Ba4BiTe2I [I4/mmm]; DFT-r2SCAN; frequency of the lowest Γ-point optical mode (negative values denote imaginary frequencies): 39.05 cm^-1
SrMg2SnSi [I4mm]; DFT-HSE06; frequency of the lowest Γ-point optical mode (negative values denote imaginary frequencies): 58.71 cm^-1
Sr2EuCaMg2 [I4/mmm]; DFT-PBEsol (remark: not the ground state); frequency of the lowest Γ-point optical mode (negative values denote imaginary frequencies): 51.27 cm^-1
CsC2O2 [C2/m]; DFT-r2SCAN; frequency of the lowest Γ-point optical mode (negative values denote imaginary frequencies): 55.38 cm^-1; ⟨ε_∞⟩: 2.650; directionally averaged long-wavelength refractive index: 1.628
MgLaPd2Al [I-4m2]; DFT-PBEsol; frequency of the lowest Γ-point optical mode (negative values denote imaginary frequencies): 85.60 cm^-1; basal-plane resistivity due to electron-phonon scattering at 300 K: 18.81 uOhm cm; e-ph resistivity at 300 K (I ∥ c): 33.80 uOhm cm; EPC constant λ: 0.431; electron mean free path λ (300 K): 6.204 nm
ZrTaAl4 [F-43m]; PET-MAD-S 1.6 (machine-learned potential); frequency of the lowest Γ-point optical mode (negative values denote imaginary frequencies): 145.8 cm^-1
Mg2HgBN3 [P63/mmc]; DFT-PBEsol; frequency of the lowest Γ-point optical mode (negative values denote imaginary frequencies): 22.85 cm^-1
Cs2SiH6 [Fm-3m]; DFT (LDA); frequency of the lowest Γ-point optical mode (negative values denote imaginary frequencies): 76.99 cm^-1; ⟨ε_∞⟩: 3.553; directionally averaged long-wavelength refractive index: 1.885; birefringence Δn (n_e − n_o): 0.000
Sc2Ag3 [I4/mmm]; DFT-PBEsol; frequency of the lowest Γ-point optical mode (negative values denote imaginary frequencies): 92.62 cm^-1; e-ph resistivity at 300 K (I ∥ c): 20.74 uOhm cm; EPC constant λ: 0.308; electron mean free path λ (300 K): 6.638 nm
ordered In0.25Al0.75P0.5Sb0.5 [R3m]; DFT-PBEsol; frequency of the lowest Γ-point optical mode (negative values denote imaginary frequencies): 40.12 cm^-1
Ni2PtAg3Bi6 [R-3], +0.5% biaxial strain in the (0001) plane; PET-OMAD-S (machine-learned potential); frequency of the lowest Γ-point optical mode (negative values denote imaginary frequencies): 49.45 cm^-1
Zr3MoIr2 [Cmmm]; DFT-PBEsol; frequency of the lowest Γ-point optical mode (negative values denote imaginary frequencies): 99.14 cm^-1
kesterite Cu2ZnSnS4, +3% uniaxial strain along [001]; DFT-r2SCAN; frequency of the lowest Γ-point optical mode (negative values denote imaginary frequencies): 78.49 cm^-1
Ti6ZnSb2 [P-62m]; DFT-PBEsol; frequency of the lowest Γ-point optical mode (negative values denote imaginary frequencies): 107.2 cm^-1; basal-plane resistivity due to electron-phonon scattering at 300 K: 124.9 uOhm cm; e-ph resistivity at 300 K (I ∥ c): 21.40 uOhm cm; EPC constant λ: 0.187; electron mean free path λ (300 K): 5.085 nm
wurtzite GaN [P63mc]; DFT-r2SCAN; frequency of the lowest Γ-point optical mode (negative values denote imaginary frequencies): 136.7 cm^-1; κ_l,avg (300 K): 235.9 W m⁻¹ K⁻¹; lattice thermal conductivity κ_⊥ (normal to c) at 300 K: 239.9 W m⁻¹ K⁻¹; κ_L,c(300 K): 228.0 W m⁻¹ K⁻¹; average lattice thermal conductivity of the isotopically pure crystal at 300 K: 326.3 W m⁻¹ K⁻¹; vs experimental value: thermal conductivity 2 W/(cm K) (300 K), thermal conductivity 2 W/(cm K), or 200 W/(m K) (single crystal, 1e+18 carriers per cm³, in the basal plane, 298 K, n-type, laser flash), thermal conductivity 225 W/(m K) (wurtzite, along c, low defect density, natural isotopes)
AgHgInSe3 [Cm]; DFT-PBEsol; frequency of the lowest Γ-point optical mode (negative values denote imaginary frequencies): 21.54 cm^-1
TiMnCoSn [F-43m]; MACE-MPA-0 (machine-learned potential); frequency of the lowest Γ-point optical mode (negative values denote imaginary frequencies): 202.4 cm^-1
TiSi3C4 [P-4m2]; GFN1-xTB (tight binding); frequency of the lowest Γ-point optical mode (negative values denote imaginary frequencies): 152.1 cm^-1
Rb2ZnH4 [I4/mmm]; DFT-HSE06; frequency of the lowest Γ-point optical mode (negative values denote imaginary frequencies): -301.1 cm^-1
ZnMoO4 [I41/a], at 12 GPa; DFT-PBEsol; frequency of the lowest Γ-point optical mode (negative values denote imaginary frequencies): -56.47 cm^-1
Au4In7Sn [P-43m]; PET-OMAD-S (machine-learned potential); frequency of the lowest Γ-point optical mode (negative values denote imaginary frequencies): 43.15 cm^-1
Mn3Mg2STe4 [R3m]; DFT-HSE06 (remark: not the ground state); frequency of the lowest Γ-point optical mode (negative values denote imaginary frequencies): 26.07 cm^-1
RuNiGe2 [Fm-3m]; PET-OMat-S (machine-learned potential); frequency of the lowest Γ-point optical mode (negative values denote imaginary frequencies): 106.7 cm^-1
CsAcF4 [P4/mmm], +3% uniaxial strain along [001]; DFT-r2SCAN; frequency of the lowest Γ-point optical mode (negative values denote imaginary frequencies): 57.53 cm^-1; ⟨ε_∞⟩: 2.248; directionally averaged long-wavelength refractive index: 1.499; birefringence Δn (n_e − n_o): -0.006
HgZn2Te3 [P3m1], +1.2% shear strain between [1-100] and [11-20]; DFT-r2SCAN; frequency of the lowest Γ-point optical mode (negative values denote imaginary frequencies): 24.08 cm^-1
SrPt2SiAl [I-4m2]; DFT-HSE06; frequency of the lowest Γ-point optical mode (negative values denote imaginary frequencies): 96.02 cm^-1
cubic Cu3N, +0.8% biaxial strain in the (110) plane; DFT-PBEsol; frequency of the lowest Γ-point optical mode (negative values denote imaginary frequencies): 84.82 cm^-1
Li4CaSb2 [R-3m]; PET-OMat-S+D3(BJ) (machine-learned potential); frequency of the lowest Γ-point optical mode (negative values denote imaginary frequencies): 69.83 cm^-1
YTiIrZn [F-43m]; DFT-HSE06; frequency of the lowest Γ-point optical mode (negative values denote imaginary frequencies): 19.28 cm^-1
CoPd3 [P4/mmm], +2% biaxial strain in the (001) plane; DFT-HSE06; frequency of the lowest Γ-point optical mode (negative values denote imaginary frequencies): 109.2 cm^-1
theta-Al2O3 [C2/m], +2% biaxial strain in the (001) plane, other dimensions held; DFT-r2SCAN; frequency of the lowest Γ-point optical mode (negative values denote imaginary frequencies): 197.9 cm^-1; ⟨ε_∞⟩: 2.990; directionally averaged long-wavelength refractive index: 1.729; vs experimental value: unstrained Al2O3 (phase not stated): electronic permittivity 3.1 (from n squared), refractive index 1.76 (at 500 nm, bulk)
CaRuPtSi2 [I-4m2]; DFT-HSE06; frequency of the lowest Γ-point optical mode (negative values denote imaginary frequencies): 148.3 cm^-1